Simulation summary

Calculations on the protolytic elimination of HF from Ru(OH)F<sub>4</sub> + H<sub>2</sub>O to form Ru(OH)<sub>2</sub>F<sub>3</sub> in the gas phase with PBE0-D3(BJ)//ωB97X-D3(BJ) (remark: the same calculation in ωB97M-V missed its lab check on activation energies; the saddle lies below the separated products) yield a quartet-path enthalpy barrier at 298 K measured from the separated reactants of -53.0 kJ mol⁻¹.

Calculations on the vapor-phase conversion of AlF<sub>3</sub> and GeH<sub>3</sub> into AlF<sub>2</sub> and GeH<sub>3</sub>F by an abstraction mechanism with PBE0-D3(BJ)//ωB97X-D3(BJ) (remark: the same calculation in ωB97M-V missed its lab check on activation energies; the saddle lies below the separated products) yield a ΔH‡ (298 K, doublet path, vs. separated reactants) of 41.2 kJ mol⁻¹.

Calculations on the gas-phase protolysis Si(CH3)4 + HBr → SiBr(CH3)3 + CH4 with ωB97M-V//ωB97X-D3(BJ) (remark: this method missed its lab check on activation energies) yield a 298 K activation enthalpy for the singlet channel measured from the separated-reactant asymptote of 134.7 kJ mol⁻¹.

With PBE0-D3(BJ)//ωB97X-D3(BJ), we obtain for the gas-phase ligand exchange MoH2(EtCp)2 + Al(CH3)3 → MoH(EtCp)2(CH3) + AlH(CH3)2 (remark: not checked against measurements) a 298 K activation enthalpy for the singlet channel measured from the separated-reactant asymptote of 137.3 kJ mol⁻¹.

With PBE0-D3(BJ)//ωB97X-D3(BJ), we obtain for Cu(Me-amd)(g) + O(g) → Cu(CH<sub>3</sub>NC(CH<sub>3</sub>)NCH<sub>2</sub>)(g) + OH(g) (Me-amd: N,N'-dimethylacetamidinate) (remark: the same calculation in ωB97M-V missed its lab check on activation energies; the saddle lies below the separated products) a 298 K activation enthalpy for the triplet channel measured from the separated-reactant asymptote of -185.9 kJ mol⁻¹.

Calculations on the gas-phase protolysis Ni(EtCp)2 + CH3OH → Ni(CH3O)(EtCp) + EtCpH (EtCpH: 1-ethylcyclopentadiene) with PBE0-D3(BJ)//ωB97X-D3(BJ) (remark: the same calculation in ωB97M-V missed its lab check on activation energies; the saddle lies below the separated products) yield a 298 K activation enthalpy for the triplet channel measured from the separated-reactant asymptote of 75.0 kJ mol⁻¹.

With r²SCAN-D4//ωB97X-D3(BJ), we obtain for the gas-phase protolysis RuCp2 + PH3 → Ru(PH2)Cp + CpH (remark: the same calculation in ωB97M-V missed its lab check on activation energies; the saddle lies below the separated products) a 298 K activation enthalpy for the singlet channel measured from the separated-reactant asymptote of 149.7 kJ mol⁻¹.

Calculations on vapor-phase HBr addition to MoOCl<sub>4</sub> producing Mo(OH)BrCl<sub>4</sub> with ωB97M-V//ωB97X-D3(BJ) (remark: not checked against measurements) yield a 298 K activation enthalpy for the singlet channel measured from the separated-reactant asymptote of 115.5 kJ mol⁻¹.

Calculations on the protolytic elimination of HCl from MoOCl<sub>3</sub>I + HI to form MoOCl<sub>2</sub>I<sub>2</sub> in the gas phase with PBE0-D3(BJ)//ωB97X-D3(BJ) (remark: the same calculation in ωB97M-V missed its lab check on activation energies) yield a 298 K activation enthalpy for the singlet channel measured from the separated-reactant asymptote of 34.4 kJ mol⁻¹.

With ωB97M-V//ωB97X-D3(BJ), we obtain for the gas-phase abstraction W((CH3)3CN)2(N(CH3)2)2 + H → W(CH3C(CH2)(CH3)N)((CH3)3CN)(N(CH3)2)2 + H2 (remark: this method missed its lab check on activation energies) a ΔH‡ (298 K, doublet path, vs. separated reactants) of 39.6 kJ mol⁻¹.

Calculations on the gas-phase abstraction WH2Cp2 + CF3 → WHCp2 + CHF3 with r²SCAN-D4//ωB97X-D3(BJ) (remark: the same calculation in ωB97M-V missed its lab check on activation energies; strong spin-orbit coupling is left out) yield a ΔH‡ (298 K, doublet path, vs. separated reactants) of -16.1 kJ mol⁻¹.

Calculations on the gas-phase protolysis Ti(CH3)2Cp2 + N2H4 → Ti(NH2NH)(CH3)Cp2 + CH4 with ωB97M-V//ωB97X-D3(BJ) (remark: this method missed its lab check on activation energies) yield a 298 K activation enthalpy for the singlet channel measured from the separated-reactant asymptote of 111.5 kJ mol⁻¹.